Computed values

trigonal C4Ti3V3 (P3m1) by GGA-PBEsol => DOS near E_F (about ±0.2 eV) 0.498 states/eV per atom, spin polarization around the Fermi energy 0.27 %, maximum site-projected spin moment 0.458 Bohr magnetons
rhombohedral CuInO6Sn2 (R3) by r²SCAN => E_f -1.6 eV per atom
rhombohedral Al2In2N5Sc (R3m), R3m order with 10% unlike pairs by r²SCAN => E_f -1.0 eV per atom
cubic BaNaSbZn (F-43m) by GGA-PBEsol => K_0 28 GPa
ZrTaAu8 (P4/m) by MACE-MPA-0 (machine-learned potential) => K_0 156 GPa
cubic AuO6ScSr2 (Fm-3m), at 9 GPa by LDA (remark: doubtful) => m_h* (harmonic average over directions) 2.131 m_0
trigonal Mo2Se3Te (P3m1) by r2SCAN+rVV10 => lattice parameter a 3.366 angstrom, unit-cell parameter c 13.37 angstrom, theoretical density 7.043 g/cm^3, mean NN distance 2.567 angstrom
monoclinic MnNiO7V2 (C2) by PBEsol+DMFT (remark: not the ground state) => largest long-lived d-shell local moment in the paramagnetic state 4.770 Bohr magnetons, largest unscreened (instantaneous) d-shell local moment 4.794 Bohr magnetons